1. Mn6GaSnC2 (space group P4/mmm): r²SCAN D(EF) with spin-orbit interaction 0.44 per eV per atom